Computed values

Formula; Space group; Case; Method; Remark; Result
exchange reaction NbBr₅(g) + SiH₂Cl₂(g) → NbBr₄Cl(g) + SiH₂BrCl(g); -; -; r²SCAN-D4//ωB97X-D3(BJ); not checked against measurements; enthalpy change of the reaction at 298 K 4.3 kJ/mol
Ge(110), with one H on each top Ge atom; -; etch step (*Ge)(*GeH)2GeH + HF(g) → (*Ge)(*GeH)2GeF + H2(g) (HF replacing H), 1.36 nm² cell; HSE06-D3(BJ)//r²SCAN+rVV10; r2SCAN+rVV10 missed its lab check on barriers; "forward barrier from the adsorbed state 1.58 eV; relative TS energy (separated reactants = 0) 1.45 eV; reverse activation barrier with respect to the adsorbed final state 1.74 eV"
Si(CH3)3(OC(CH3)(CHC(CH3)(O))) adsorbed on Ni(111); -; -; r²SCAN+rVV10//rev-vdW-DF2; the same calculation in rev-vdW-DF2 missed its lab check; "adsorbate binding energy (negative = attractive) -2.49 eV; formation energy referenced to gas-phase CH₄, H₂O, SiH₄ and H₂ 3.95 eV"
MnP-type NiSi; -; boron–vacancy pair moving on the silicon sublattice, path: the lowest for long-range travel along one line; RPBE; not checked against measurements; migration barrier Em 0.77 eV
substitutional P at the Mo site 4.6 Å below the Si-terminated (101̄1) surface of hexagonal MoSi₂; -; -; rev-vdW-DF2; -; "Δz of P from the topmost clean-surface atoms (positive outward) -4.08 Å; displacement Δr of P from its nominal lattice site 0.79 Å; P–Si NN distance 2.34 Å; P–Mo NN distance 2.61 Å; Bader charge on P -0.90 e; maximum host-atom displacement 0.34 Å"
amorphous InGaZnO_x (In/Ga/Zn molar ratio 1/3/6); -; "Zn atom (neighbours O at 1.94, 2.00 and 2.03 Å; nearest metal Zn at 2.84 Å; 1.81 Å from the defect) with the most spin in its sphere at an O vacancy (charge +1; the missing O was bonded to 4 Zn; nearest metals Zn at 1.8 Å, Zn at 2.1 Å, Zn at 2.7 Å, Zn at 2.8 Å and Ga at 3.5 Å)"; DFT-r2SCAN; "a learned potential made the glass; this form is never the stable one in HSE06"; "s-like net spin within the atom's PAW radius 0.080 electrons; p-projected spin density integrated over the atomic PAW sphere 0.061 electrons; local d spin magnetization in the PAW sphere -0.003 electrons"
P_Ni substitutional defect at the coincidence-site interface of NiAl(110) and Ta-terminated WC-structured TaN(0001); -; one solute atom per 1.51 nm², matched at 13:20 surface cells, rotated by 16.1°, TaN strained by 1.5% and -0.6%; RPBE; "not checked against measurements; an idealized interface, with no sites tried inside the TaN"; minimum segregation energy over all sites, relative to a substitutional site in bulk NiAl (negative if bound) -1.87 eV
HfO₂ (polar orthorhombic Pca2₁) doped with Sr on 6.25% of the cation sublattice and charge-balanced by vacancies on 3.12% of O sites; -; (111) film at -2% biaxial strain, one quasi-random Hf30Sr2O62 cell, single domain, axis 1 the long one and 3 along the polarization as counted from fluorite; r²SCAN+rVV10; not checked against measurements; "stiffness tensor element c11 400 GPa; stiffness tensor element c22 373 GPa; stiffness tensor element c33 371 GPa; stiffness tensor element c23 125 GPa; stiffness tensor element c13 135 GPa; stiffness tensor element c12 165 GPa"
gaseous Al(iBu)2; -; name: diisobutylaluminium; ωB97M-V//ωB97X-D3(BJ); -; "contribution of aluminum 3p atomic orbitals to the molecular orbital holding the excess electron in the relaxed anion 39 %; contribution of aluminum 3s atomic orbitals to the molecular orbital holding the excess electron in the relaxed anion 31 %; contribution of carbon 2p atomic orbitals to the molecular orbital holding the excess electron in the relaxed anion 12 %; contribution of hydrogen 1s atomic orbitals to the molecular orbital holding the excess electron in the relaxed anion 6 %; contribution of carbon 2s atomic orbitals to the molecular orbital holding the excess electron in the relaxed anion 4 %; proportion of the added electron's orbital lying outside the occupied shells of the free atoms at the optimized anion geometry 8 %"
GaAs (gallium arsenide); -; potassium on the gallium site, charge -2, K relaxed off the site, no free-carrier scattering; PBEsol (partly with r²SCAN force constants) + T-matrix and Boltzmann transport; "the same calculation in r2SCAN missed its lab check on dopants that give free carriers; the defect's scattering is probably a little low; from a small supercell, whose images affect the defect strongly; rough, as an atom is too loosely held to be harmonic"; "κL at room temperature with 1 × 10¹⁷ defects/cm³ 35.7 W/mK; phonon heat conductivity for 1 × 10¹⁸ defects per cubic centimetre at room temperature 34.0 W/mK; kL (300 K, defect conc. 1e19 cm⁻³) 26.0 W/mK; lattice thermal conductivity at room temperature for a defect concentration of 1 × 10²⁰ cm⁻³ 12.7 W/mK; phonon thermal conductivity at room temperature and a defect density of 1 × 10²¹ cm⁻³ 4.43 W/mK"
pristine ruthenium (0001) substrate; -; Si atom (bonded to C and 3 Cl) of intact adsorbed Si(nPr)Cl3, coverage 0.99 per nm²; r²SCAN ΔSCF on r²SCAN+rVV10 geometries; "its lab check passed, but had no case like this; at best metastable, as a reacted form is lower"; Fermi-referenced Si 2p3/2 XPS binding energy calibrated to a single measured peak 102.79 eV
reaction FeBr₂(g) + e⁻ → FeBr⁺(g) + Br⁻(g) + e⁻; -; -; CCSD(T)//ωB97X-D3(BJ); not checked against measurements; thermochemical threshold at 0 K 8.70 eV
Si(100) 2×1 with both atoms of every dimer bearing one Cl; -; "etch step (*Si)2(*SiCl)GeCl + Cl2(g) → (*Si)2GeCl2 + *SiCl2 (Cl2 breaking the Ge-Si dimer bond; Ge in place of the reacting Si atom), 1.18 nm² cell"; r²SCAN+rVV10; -; "new germanium–chlorine bond length in the product 2.26 Å; new silicon–chlorine bond length in the product 2.11 Å"
a shorted capacitor of polar (Pca21) Hf0.5Zr0.5O2 (001) between Ag(111) electrodes; -; 8 cation planes thick, ordered alloy, fcc Ag strained to fit the film, abrupt single-domain model, polarization counted from cubic fluorite; RPBE on r²SCAN+rVV10 geometries; "the same calculation in r2SCAN+rVV10 missed its lab check; includes any change in the interface's bonding"; ΔφBn on switching P from pointing toward the electrode to pointing away from it -0.17 eV
supported Al_3 cluster on a graphene sheet; -; lowest form found, unreacted with the surface; DFT-PBEsol; the same calculation in r2SCAN+rVV10 missed its lab check; "energy gain per atom on clustering of isolated adatoms (positive if clustering is favorable) 0.33 eV; detachment energy of one atom to an isolated adatom 0.92 eV; formation energy per atom with respect to bulk metal 2.22 eV; mean adsorption energy per atom relative to free atoms (positive = exothermic) 1.59 eV"
wurtzite AlN with Mg replacing Al at the 180° domain wall on (213̄0); -; an IDB* with a kink every 2½ cells, whose step moves those kinks, at +4% biaxial strain across the polar axis, charge -1, one defect per 83 Å² of wall; r²SCAN on r²SCAN+rVV10 geometries; "not checked against measurements; uncorrected for its images' field, which can attract the wall"; "Ea for the wall step through the defect, easier direction 0.555 eV; migration barrier for the domain-wall step through the defect, harder direction 0.559 eV; highest overall energy barrier for domain-wall motion past the defect in the easier direction 0.796 eV; overall migration barrier of the domain wall past the defect in the harder direction 0.852 eV"
free pair of neutral iron and niobium atoms; -; lowest electronic state found, classical scattering by the repulsive part of the potential, by centre-of-mass energy; scalar-relativistic MP2; "not checked against measurements; less sure, as one determinant describes the pair poorly; far from CCSD(T), as second order isn't enough"; "σMT(E = 100 eV) 3.46 Å²; σMT(E = 300 eV) 2.31 Å²; σMT(E = 1000 eV) 1.35 Å²; σMT(E = 3000 eV) 0.708 Å²"
amorphous GaZnO_x (Ga/Zn = 1/2); -; "Ga atom (neighbours O at 1.86, 1.99, 1.99 and 2.17 Å; H at 1.63 Å; nearest metal Zn at 2.91 Å; 1.63 Å from the defect) at interstitial H (charge -1; as H on metal; nearest metals Ga at 1.6 Å, Zn at 1.8 Å, Zn at 2.8 Å, Ga at 2.9 Å and Ga at 2.9 Å)"; HSE06 on r²SCAN geometries; "such values missed their lab check; a learned potential made the glass; usually not the lowest form at this charge"; "gallium-71 quadrupolar coupling C_Q -33.3 MHz; EFG asymmetry parameter η 0.58"
clean (110) surface of tungsten; -; "tricarbonyl(trimethylenemethane)ruthenium adsorbed on a full inhibitor layer of butanethiol (bound by BuSH → C4H9* + S* + ½ H2; 2.7 per nm²), less one molecule per cell,, 1.48 nm² cell, gas at 10 Pa"; transition-state theory on optB88-vdW//r²SCAN+rVV10; "not checked against measurements; the inhibitors move aside, over an unknown barrier; with estimated vibrations"; lg θeq for molecular adsorption at 250 °C, with no reactions considered 0.0
ZrO₂ (polar orthorhombic Pca2₁) doped with Ba on 3.12% of the cation sublattice and charge-balanced by vacancies on 1.56% of O sites; -; (001) film at -3% biaxial strain, one quasi-random Zr31BaO63 cell; r²SCAN+rVV10; -; "mass density ρ 6.273 g/cm^3; effective polar vibrational mode frequency 323 cm^-1"
CdS; P63mc; I1 stacking fault on (0001); PBEsol on r²SCAN geometries; -; electron potential-energy step across the fault, towards the cation face -0.035 eV
gas-phase reaction e + AlHCl₂ → AlCl₂ + H⁺ + 2e; -; -; r²SCAN-D4//ωB97X-D3(BJ); not checked against measurements; thermochemical threshold at 0 K 16.99 eV
Ni2Al3; P-3m1; W on Al's site, the 1a Al site; DFT-r2SCAN; not checked against measurements; "defect formation energy relative to the lowest-energy W site at the Ni-rich limit where a native defect becomes spontaneous 1.12 eV; defect formation energy relative to the lowest-energy W site at the Al-rich limit where a native defect becomes spontaneous 1.77 eV; defect formation energy relative to the lowest-energy W site, with chemical potentials halfway between their extremes 1.44 eV"
Li/Hf co-substituted wurtzite AlN with cation-site fractions of 2.08% Li and 4.17% Hf; -; stress-free, one quasi-random Al45Hf2LiN48 cell; DFT-r2SCAN; the same calculation in r2SCAN+rVV10 missed its lab check; "high-frequency dielectric constant perpendicular to the c axis 4.32; high-frequency dielectric constant parallel to the c axis 4.54"
pristine molybdenum (110) substrate; -; Hf atom (bonded to 4 O, and to Mo of the surface) of intact adsorbed Hf(OMe)4, coverage 0.89 per nm²; PBEsol ΔSCF on r²SCAN+rVV10 geometries; "not checked against measurements; less sure for a transition metal in a compound"; core-level Hf 4f7/2 binding-energy shift (relative to Hf bonded to 4 O in gaseous Hf(OMe)4, after adding the adsorbate-free surface's work function) -1.50 eV
single O₂ molecule in an interstitial position in amorphous InGaZnO₄ cooled from the melt at 3 K/ps; -; charge 0, as a triplet O2 molecule, with O bonded to no metal, and O bonded to no metal; DFT-r2SCAN; a learned potential made the glass; "d(O–O) 1.210 Å; highest harmonic LVM wavenumber of the defect in a rigid host 1541 cm^-1; mean Bader atomic charge QB of the specified O atoms -0.06 e"
fluorinated monoclinic HfO2(-111), with 18.3 F per nm²; -; ligand transfer F* + HCOOH → HCOO* + HF, which hands HCOO to a top Hf atom (originally bonded to 5 F and 3 O), 1.31 nm² cell; r²SCAN+rVV10; "this method missed its lab check on barriers; the product has a lower form; the saddle may be that of another motion; the starting site has a lower form; the surface is metastable, as it has a lower form"; max_(i<j) (Ej − Ei) along the reaction path, including desorption 1.81 eV
the reaction Al(CH3)3Cl* → Al(CH3)2Cl* + CH3* on Al/Rh-terminated RhAl(110); -; -; harmonic transition-state theory on RPBE//rev-vdW-DF2; a pose with a barely broken bond is lower; "log10 of the forward rate coefficient in s⁻¹ at 200 °C 11.8; log10 of the forward rate coefficient in s⁻¹ at 300 °C 11.9; log10 of the forward rate coefficient in s⁻¹ at 400 °C 12.0"
an adlayer of C6H6 on Si-terminated TiSi(210) (axes b < c < a); -; 0.97 nm² cell; rev-vdW-DF2; -; "work function of the adsorbate-covered surface at 4.1 per nm² 3.52 eV; q_Bader per adsorbate (average, 4.1 nm⁻²) -0.05 e"
amorphous InGaZnO_x (In/Ga/Zn molar ratio 2/1/2); -; "Ga atom (neighbours O at 1.83, 1.90 and 1.91 Å; nearest metal Zn at 2.86 Å; 1.88 Å from the defect) with the most spin in its sphere at an O vacancy (charge +1; the missing O was bonded to 1 In and 2 Ga; nearest metals Ga at 1.7 Å, Ga at 1.9 Å, In at 2.6 Å, Ga at 3.1 Å and Zn at 3.4 Å)"; HSE06 on r²SCAN geometries; "a learned potential made the glass; this form is never the stable one in HSE06"; "s-like net spin within the atom's PAW radius 0.060 electrons; p-projected spin density integrated over the atomic PAW sphere 0.085 electrons; local d spin magnetization in the PAW sphere 0.015 electrons"
amorphous SiO2 with 4.1 OH per nm²; -; "reaction WF6 → WF5* + F* at a full inhibitor layer of acetic acid (bound by AcOH + OH* → C2H3O2* + H2O; 3.4 per nm²), less one molecule per cell,, 1.45 nm² cell, gas at 10 Pa"; transition-state theory on HSE06-D3(BJ)//r²SCAN+rVV10; "not checked against measurements; one patch of a glass that a learned potential made; the product can fall back, so it assumes a further step that takes 1 s; the slab has a lower form; with estimated vibrations"; "log10 of net reaction events per site per second at 250 °C, disregarding competing reactions -12.6; log10 of net reaction events per site per second at 400 °C, disregarding competing reactions -12.9; log10 of net reaction events per site per second at 550 °C, disregarding competing reactions -13.2"
gaseous SiCl3(SH); -; name: trichloro(sulfanyl)silane; CCSD(T)//ωB97X-D3(BJ); not checked against measurements; "vertical ionization energy 10.54 eV; IE_ad 10.06 eV; adiabatic electron affinity EA_ad 0.57 eV; VDE (anion) 2.76 eV"